- tetragonal AsBaNi₂P in P4mm, +1.6% [110] uniaxial strain, lateral dimensions fixed: GGA-PBE electronic density of states near the Fermi level (within about 0.2 eV) 0.785 states/eV per atom, degree of spin polarisation around E_F -42.44 %, maximum local spin moment 0.200 μ_B, strain energy per atom 1.484 meV/atom, σ (uniaxial, tension positive) 1.607 GPa
- monoclinic Ni₂PdPtSi₄ in Pm: rev-vdW-DF2 electronic density of states near the Fermi level (within about 0.2 eV) 0.254 states/eV per atom
- orthorhombic Cu₃Ni in Cmmm, -2.4% (100) biaxial strain: r²SCAN electronic density of states near the Fermi level (within about 0.2 eV) 0.469 states/eV per atom, mean Fermi speed 5.294 10⁵ m/s
- rhombohedral AgAlCu₂ in R3m, under 1.5 GPa pressure: GGA-PBEsol electronic density of states near the Fermi level (within about 0.2 eV) 0.269 states/eV per atom
- trigonal AlAsGaN in P3m1: GGA-PBEsol electronic density of states near the Fermi level (within about 0.2 eV) 0.130 states/eV per atom
- hexagonal N₃NbZr₂ in P6̄m2: LAK electronic density of states near the Fermi level (within about 0.2 eV) 0.567 states/eV per atom
- cubic LaSr in Pm3̄m: MS2 electronic density of states near the Fermi level (within about 0.2 eV) 1.596 states/eV per atom, mean Fermi speed 2.702 10⁵ m/s
- Ta2VC3 in Immm, +0.75% biaxial strain in the (100) plane: RPBE electronic density of states near the Fermi level (within about 0.2 eV) 0.419 states/eV per atom